Computed values

1. bare (100) face of TiN, surface Ti atom (bonded to 5 N, and to O of the adsorbate; 0.1 Å below the adsorbate-free surface's top heavy atom) beside intact adsorbed SiMe3(OEt), coverage 0.86 × 10¹⁴ cm⁻²: PBEsol ΔSCF on r²SCAN+rVV10 geometries (remark: its lab check passed, but had no case like this; its calibration, in a metal, may not carry over) Ti 2p3/2 core-electron binding energy (CEBE) from E$_F$ on a scale anchored to one measured line 454.92 eV